Simulation summary

hybrid DFT (HSE06) predicts that Ag2Pd2SbAs [P4mm] has a volume of 18.1 Å³ per atom.
DFT-LDA predicts that Ni2 Zn1 [Immm, no. 71] has a volume of 10.7 Å³ per atom.